DFT results

bare (0001)-oriented β-Si3N4 surface, band of the antisymmetric C-H stretch of CH3 bonded to N (mixed with the symmetric C-H stretch of CH3 bonded to C; the lower in wavenumber of 2 such; 2 modes per cell) at the reacting site after the step Hf(NEtMe)4 → Hf(NEtMe)3* + NEtMe*, computational cell 1.5 nm² in area by r2SCAN+rVV10 (remark: such values missed their lab check in r2SCAN+rVV10; the product may have lower forms) => intensity-weighted mean harmonic frequency 3000 cm-1, 0→1 transition wavenumber (Morse oscillator estimate) 2865 cm-1, harmonic wavenumber ν̃ of the deuterated analogue (D instead of H) 2220 cm-1
4H-carborundum, Cl-on-C substitution complexed with a Si-on-C antisite (ClC–SiC), 4H polytype, charge +1, Cs symmetry, local vibrational mode: the 2nd highest of 3, in a phonon gap by RPBE at r2SCAN's lattice (remark: its lab check passed, but had no case like this; the structure may be metastable in r2SCAN) => harmonic vibrational wavenumber 672 cm-1
Si(100)-(2×1) with 0.5 ML NH2 and 0.5 ML H (one of each on every dimer, NH2 all on one side of the row), band of the symmetric N-H stretch of weakly hydrogen-bonded NH2 bonded to Si (one mode per cell) at the reacting site after the step N-H* + MoO2Cl2 → N-MoO2Cl* + HCl, computational cell 1.2 nm² in area by r2SCAN+rVV10 (remark: the product may have lower forms) => ω_harm 3505 cm-1, harmonic wavenumber ν̃ of the deuterated analogue (D instead of H) 2533 cm-1
monoclinic HfO2 (P21/c), Sn on Hf's site next to interstitial N, charge +2, C1 symmetry, local vibrational mode: the highest of 2 by PBEsol at r2SCAN's lattice (remark: its lab check passed, but had no case like this) => harmonic vibrational wavenumber 1097 cm-1
clean Ru(0001), gain peak (mostly the antisymmetric C-H stretch of CH3 bonded to C) in the infrared difference spectrum (after less before, reacting groups only, field normal to the surface, 20 cm-1 line width) of the step EtSH → SEt* + H* (EtSH dissociates at a bond to H), computational cell 1.0 nm² in area by r2SCAN+rVV10 (remark: such values missed their lab check in r2SCAN+rVV10; the product may have lower forms) => ω_harm 3094 cm-1
amorphous SiO2 surface model (OH coverage = 4.1 nm⁻²), band of the Si-O stretch of O bonded to Hf and Si (the higher in wavenumber of 2 such; one mode per cell) at the reacting site after the step O-H* + O-Hf(NEtMe)3* → (O)2Hf(NEtMe)2* + HNEtMe (earlier: Hf(NEtMe)4 binds at O-H and loses NEtMe as HNEtMe), computational cell 1.5 nm² in area by rev-vdW-DF2 (remark: such values missed their lab check in r2SCAN+rVV10; one small patch, and a learned potential made the glass; the product may have lower forms) => ω_harm 998 cm-1
α-Al2O3(0001) (hydroxylated, bridging OH: 15.3 nm⁻²), band of the O-H stretch of hydrogen-bonded OH bonded to two Al (2 modes per cell) at the reacting site before the step O-H* + HfI4 → O-HfI3* + HI, computational cell 1.4 nm² in area by DFT-PBEsol (remark: such values missed their lab check in r2SCAN+rVV10) => intensity-weighted mean harmonic frequency 3400 cm-1
bixbyite indium sesquioxide, In-site vacancy complexed with H in an interstitial position (V_In–H_i), charge -2, C1 symmetry, local vibrational mode: the 2nd highest of 3, a bend or wag of H across its bond to O by PBEsol at r2SCAN's lattice => harmonic vibrational wavenumber 1041 cm-1
C-type yttrium(III) oxide, Si-on-Y substitution (SiY), charge -1, C1 symmetry, local vibrational mode: the 2nd highest of 3, mainly a stretch of O-Si by HSE06 at r2SCAN's lattice (remark: its lab check passed, but had no case like this) => harmonic vibrational wavenumber 765 cm-1